DFT results

With GGA-PBE, we obtain for the (100) surface of ordered PtGe₀.₅Si₀.₅ [Pmn2₁] (3.7 Å thick film) a density of electronic states g(E) within roughly 0.2 eV on either side of the Fermi level of 0.489 states/eV per atom.
With GGA-PBE, we obtain for the (0001) surface of 2H-gold (7.2 Å thick film) a density of electronic states g(E) within roughly 0.2 eV on either side of the Fermi level of 0.324 states/eV per atom.
With revPBE, we obtain for a (001) film of ScN (about 11 Å thick, with Ti for the outermost Sc) a density of electronic states g(E) within roughly 0.2 eV on either side of the Fermi level of 0.308 states/eV per atom.
With rVV10, we obtain for an atomically thin sheet of Ti₂CTe₂ [I4/mmm] (2 ML) a density of electronic states g(E) within roughly 0.2 eV on either side of the Fermi level of 0.970 states/eV per atom.
With LDA, we obtain for an atomically thin sheet of ordered CuSe₀.₅Te₀.₅ [Pmm2] (2 ML) a density of electronic states g(E) within roughly 0.2 eV on either side of the Fermi level of 0.404 states/eV per atom.
With GGA-PBE, we obtain for the (112̄0) surface of tantalum monosulfide [P6̄m2] (4.9 Å thick film) (remark: doubtful) a density of electronic states g(E) within roughly 0.2 eV on either side of the Fermi level of 0.175 states/eV per atom.
Calculations on ruthenium with LDA yield a density of electronic states g(E) within roughly 0.2 eV on either side of the Fermi level of 0.776 states/eV per atom.
Calculations on a slab model of the (101) surface of titanium diantimonide (roughly 11 Å in thickness, outermost Sb sites occupied by Pb) with r²SCAN yield a density of electronic states g(E) within roughly 0.2 eV on either side of the Fermi level of 0.562 states/eV per atom.
With r²SCAN, we obtain for the (001) surface of rock-salt hafnium nitride [Fm3̄m] (11.4 Å thick film) a density of electronic states g(E) within roughly 0.2 eV on either side of the Fermi level of 0.287 states/eV per atom.
With revPBE, we obtain for the (010) surface of dicalcium cuprate [Immm] (5.7 Å thick film) a density of electronic states g(E) within roughly 0.2 eV on either side of the Fermi level of 0.359 states/eV per atom.
With r²SCAN, we obtain for the (110) surface of Heusler VMn2Al [Fm-3m] (4.1 Å film) (remark: doubtful) a density of electronic states g(E) within roughly 0.2 eV on either side of the Fermi level of 0.828 states/eV per atom, an electron spin polarization in an energy window around EF of -38.72 % and a largest atomic spin magnetic moment of 3.415 μ_B.
Calculations on VSSe [P3m1] with GGA-PBEsol yield a density of electronic states g(E) within roughly 0.2 eV on either side of the Fermi level of 0.780 states/eV per atom and a Fermi velocity averaged over the Fermi surface of 3.029 10⁵ m/s.
Calculations on a (110) film of W (about 9 Å thick) with r²SCAN yield a density of electronic states g(E) within roughly 0.2 eV on either side of the Fermi level of 0.665 states/eV per atom.
With GGA-PBE, we obtain for the (100) surface of Ca₂Au₂Pb [P4/mbm] (11.7 Å thick film) (remark: doubtful) a density of electronic states g(E) within roughly 0.2 eV on either side of the Fermi level of 0.484 states/eV per atom.
With GGA-PBE, we obtain for the (101̄0) surface of TiTaC₂ [R3̄m] (3.6 Å thick film) a density of electronic states g(E) within roughly 0.2 eV on either side of the Fermi level of 0.369 states/eV per atom.
With revPBE, we obtain for the (112̄0) surface of CoPdNi [P3m1] (5.2 Å thick film) a density of electronic states g(E) within roughly 0.2 eV on either side of the Fermi level of 1.163 states/eV per atom, an electron spin polarization in an energy window around EF of -78.27 % and a largest atomic spin magnetic moment of 2.005 μ_B.
Calculations on the (001) surface of insizwaite (platinum dibismuthide) (6.7 Å thick film) with rev-vdW-DF2 (remark: doubtful) yield a density of electronic states g(E) within roughly 0.2 eV on either side of the Fermi level of 0.317 states/eV per atom.
Calculations on the (100) surface of LaCu₂Ge₂ [I4/mmm] (8.5 Å thick film) with r²SCAN yield a density of electronic states g(E) within roughly 0.2 eV on either side of the Fermi level of 0.484 states/eV per atom.
With GGA-PBE, we obtain for the (010) surface of Ni2GeSi [Pmc21] (5.6 Å film) a density of electronic states g(E) within roughly 0.2 eV on either side of the Fermi level of 0.626 states/eV per atom.
Calculations on TiW₂ [Fmmm] with GGA-PBEsol yield a density of electronic states g(E) within roughly 0.2 eV on either side of the Fermi level of 0.981 states/eV per atom and a Fermi velocity averaged over the Fermi surface of 4.613 10⁵ m/s.
Calculations on a slab model of the (0001) surface of Pt₂Ni (roughly 13 Å in thickness, corresponding to a {111} face of the cubic parent) with GGA-PBE yield a density of electronic states g(E) within roughly 0.2 eV on either side of the Fermi level of 1.457 states/eV per atom, an electron spin polarization in an energy window around EF of -57.03 % and a largest atomic spin magnetic moment of 0.918 μ_B.
Calculations on the (100) surface of TaWN₂ [Imm2] (8.8 Å thick film) with GGA-PBEsol yield a density of electronic states g(E) within roughly 0.2 eV on either side of the Fermi level of 0.367 states/eV per atom.
Calculations on the (100) surface of indium bismuthide [P4/nmm] (12.2 Å thick film) with GGA-PBE (remark: doubtful) yield a density of electronic states g(E) within roughly 0.2 eV on either side of the Fermi level of 0.534 states/eV per atom.
With GGA-PBE, we obtain for the (001) surface of BaPtGe [P2₁3] (10.3 Å thick film) a density of electronic states g(E) within roughly 0.2 eV on either side of the Fermi level of 0.575 states/eV per atom.